First-principles data

1. Ti$_{3}$Pd$_{4}$Al (No. 51): r2SCAN meta-GGA magnetization M 0.00 μB per atom
2. Rb2PuZrSe4 (P2/m): r2SCAN+rVV10 magnetization M 0.00 μB per atom
3. Hf$_{4}$CrZn$_{3}$ (No. 123): r2SCAN meta-GGA magnetization M 0.17 μB per atom
4. Ba2Mn3(SeO3)6 (P21/c): r2SCAN+U magnetization M 0.00 μB per atom
5. Rb$_{4}$U$_{3}$O$_{10}$ (No. 65): r2SCAN+U magnetization M 0.06 μB per atom
6. Eu$_{4}$Ir$_{8}$As$_{7}$ (No. 11): r2SCAN meta-GGA magnetization M 0.00 μB per atom
7. AcPdPtO$_{6}$ (No. 163): r2SCAN meta-GGA magnetization M 0.10 μB per atom
8. C$_{2}$H$_{12}$Cl$_{4}$N$_{4}$O$_{2}$OsS$_{2}$ (No. 81): r2SCAN+rVV10 magnetization M 0.00 μB per atom
9. Li$_{2}$AmF$_{6}$ (No. 162): r2SCAN meta-GGA magnetization M 0.56 μB per atom
10. Mn$_{5}$Si$_{3}$ (No. 107): r2SCAN meta-GGA magnetization M 0.00 μB per atom
11. Eu$_{2}$GeOsO$_{8}$ (No. 5): r2SCAN meta-GGA magnetization M 1.17 μB per atom
12. Ba$_{3}$Ti$_{2}$TaO$_{9}$ (No. 164): r2SCAN+U magnetization M 0.07 μB per atom